DFT results

A neutral In vacancy (site 2 of 6) in In6Se5S in P1 (36-atom cell) was studied in r2SCAN+D3(BJ), where its average outward relaxation of the first-neighbor shell around the defect equals -0.755 Å and its largest displacement of a host atom equals 1.369 Å.
The point defect I_Se (q = 0) in monoclinic antimony selenoiodide (SbSeI) in P2_1/c (supercell of 36 atoms) was studied in PBE+D3(BJ), where its average outward relaxation of the first-neighbor shell around the defect equals 0.213 Å and its largest displacement of a host atom equals 0.217 Å.
Within PBE, the point defect V_Ge (q = 0) in tetragonal ordered Mg2Si0.5Ge0.5 in P4/mmm (supercell of 24 atoms) is found to have an average outward relaxation of the first-neighbor shell around the defect of -0.046 Å and a largest displacement of a host atom of 0.046 Å.
Within rVV10, the point defect V_Te (q = 0) (next to 3 Ge and 3 Sb) in trigonal Ge2SbAlTe5 in P3m1 (supercell of 36 atoms) is found to have an average outward relaxation of the first-neighbor shell around the defect of -0.039 Å and a largest displacement of a host atom of 0.302 Å.
Within PBEsol, the point defect Nb_Ta (q = 0) in monoclinic TaNbO5 in Pm (supercell of 28 atoms) is found to have an average outward relaxation of the first-neighbor shell around the defect of 0.002 Å and a largest displacement of a host atom of 0.027 Å.
A neutral Pd vacancy in PtPdGeSi in Pmc21 (32-atom cell) was studied in r2SCAN, where its average outward relaxation of the first-neighbor shell around the defect equals -0.089 Å and its largest displacement of a host atom equals 0.251 Å.
Within PBE, a neutral Al vacancy in Ga3AlO6 in R3 (40-atom cell) is found to have an average outward relaxation of the first-neighbor shell around the defect of 0.200 Å and a largest displacement of a host atom of 0.256 Å.
The point defect V_N (q = 0) (site 2 of 4) in rhombohedral ScAl5N6 in R3 (supercell of 24 atoms) was studied in LDA, where its average outward relaxation of the first-neighbor shell around the defect equals -0.040 Å and its largest displacement of a host atom equals 0.110 Å.
Within PBEsol, the point defect V_Cu (q = 0) (next to 2 Ag, 7 Al and 3 Cu) in monoclinic AgCu4Al5 in Cm (supercell of 30 atoms) is found to have an average outward relaxation of the first-neighbor shell around the defect of -0.034 Å and a largest displacement of a host atom of 0.111 Å.
The point defect V_Ge (q = 0) (site 5 of 5) in monoclinic ordered Si0.5Ge2.5N4 in Cc (supercell of 28 atoms) was studied in PBEsol, where its average outward relaxation of the first-neighbor shell around the defect equals 0.031 Å and its largest displacement of a host atom equals 0.238 Å.
Within PBE, the point defect V_Ti (q = 0) in orthorhombic TiNbSi4 in F222 (supercell of 36 atoms) is found to have an average outward relaxation of the first-neighbor shell around the defect of -0.026 Å and a largest displacement of a host atom of 0.139 Å.
Within r2SCAN, the point defect V_Al (q = 0) (site 3 of 6) in trigonal Al3N2P in P3m1 (supercell of 36 atoms) is found to have an average outward relaxation of the first-neighbor shell around the defect of 0.474 Å and a largest displacement of a host atom of 0.483 Å.